[PBEsol on r²SCAN+rVV10 geometries] a free-standing (101) film of 6 cation layers cut from tetragonal (P42/nmc) Hf0.5Zr0.5O2, indexed on a 3.6 × 3.6 × 5.2 Å cell, Hf and Zr in alternate planes, bare, doped with 1 Ba for Hf and 1 O vacancy per 45 Å² cell, dopants in the outermost cation layer (remark: not checked against measurements; the doped film is only metastable): ΔE_sol per Ba, B1 BaO → m-HfO2 = -1.923 eV per Ba, change in vacuum-level discontinuity on dopant incorporation (surface near the dopants minus remote surface) = -1.20 eV